Computed values

HSE06 on r²SCAN geometries predicts that an O atom (bonded to 2 In and 2 Zn; 2.75 Å from the defect) at an O vacancy (charge 0; the missing O was bonded to 3 In and 2 Zn; nearest metals Zn at 1.6 Å, In at 1.9 Å, In at 2.4 Å, Zn at 2.4 Å and In at 2.7 Å) in amorphous In-Zn-O with In:Zn = 1:2 (remark: such values missed their lab check; a learned potential made the glass; includes a lasting rearrangement of the glass) has a quadrupole coupling C_Q of ¹⁷O of 1.68 MHz.
r²SCAN with semicore states predicts that an O atom (bonded to 4 In at 2.08 to 2.32 Å) in amorphous In-Ga-O with In:Ga = 2:1 (quenched structure 3, no defects) (remark: such values missed their lab check; a learned potential made the glass) has a quadrupole coupling C_Q of ¹⁷O of -0.63 MHz.
r2SCAN gives an O atom (bonded to 2 In and 1 Ga; 2.68 Å from the defect) at interstitial H (charge +1; as a hydroxyl; nearest metals Ga at 2.4 Å, Ga at 2.7 Å, Ga at 2.7 Å, Ga at 3.4 Å and In at 3.5 Å) in amorphous oxide with a metal composition of In:Ga:Zn = 2:3:1 (remark: such values missed their lab check; a learned potential made the glass) a quadrupole coupling C_Q of ¹⁷O of 4.36 MHz and a field-gradient asymmetry η of 0.42.
HSE06 on r²SCAN geometries predicts that an O atom (neighbours Ga at 1.82 Å (which has 4 O), Ga at 1.88 Å (5 O), In at 2.10 Å (6 O); 3.42 Å from the defect) at an O vacancy holding two H (charge 0; as two H on metals; the missing O was bonded to 3 In and 1 Ga; nearest metals In at 2.1 Å, Ga at 2.2 Å, In at 2.4 Å, In at 2.4 Å and Ga at 3.7 Å) in amorphous In-Ga-Zn oxide (In:Ga:Zn = 3:2:1) (remark: such values missed their lab check; a learned potential made the glass; the sign means little, as η is near 1) has a quadrupole coupling C_Q of ¹⁷O of 3.93 MHz and a field-gradient asymmetry η of 0.87.
r2SCAN gives an O atom (bonded to 1 In and 2 Zn; 2.15 Å from the defect) at interstitial H (charge +1; as a hydroxyl; nearest metals Zn at 2.5 Å, In at 2.7 Å, Zn at 3.0 Å, Zn at 3.1 Å and Ga at 3.4 Å) in low-density amorphous InGaZnO$_4$ (5.24 g/cm³) (remark: such values missed their lab check; a learned potential made the glass; includes a lasting rearrangement of the glass; the sign means little, as η is near 1) a quadrupole coupling C_Q of ¹⁷O of -2.41 MHz and a field-gradient asymmetry η of 0.99.
r²SCAN with semicore states predicts that an O atom (bonded to 2 In and 2 Ga at 1.89 to 2.43 Å) in amorphous In-Ga-O with In:Ga = 1:2 (quenched structure 3, no defects) (remark: such values missed their lab check; a learned potential made the glass; the sign means little, as η is near 1) has a quadrupole coupling C_Q of ¹⁷O of 2.17 MHz.
r2SCAN gives an O atom (bonded to 1 Ga and 2 Zn; 3.30 Å from the defect) at an O vacancy holding one H (charge +1; as H on metal; the missing O was bonded to 3 Ga and 1 Zn; nearest metals Ga at 1.8 Å, Ga at 2.0 Å, Ga at 2.4 Å, Zn at 2.6 Å and Ga at 3.6 Å) in amorphous In-Ga-Zn oxide (In:Ga:Zn = 1:4:1) (remark: such values missed their lab check; a learned potential made the glass) a quadrupole coupling C_Q of ¹⁷O of 4.51 MHz and a field-gradient asymmetry η of 0.51.
HSE06 on r²SCAN geometries gives an O atom (bonded to 3 Ga; 2.63 Å from the defect) at an O vacancy holding two H (charge +2; as one H on metal and a hydroxyl; the missing O was bonded to 3 Ga; nearest metals Ga at 1.6 Å, Ga at 2.6 Å, Ga at 3.0 Å, Ga at 3.3 Å and Ga at 3.3 Å) in amorphous Ga-Zn oxide (Ga:Zn = 5:1) (remark: such values missed their lab check; a learned potential made the glass) a quadrupole coupling C_Q of ¹⁷O of 5.62 MHz.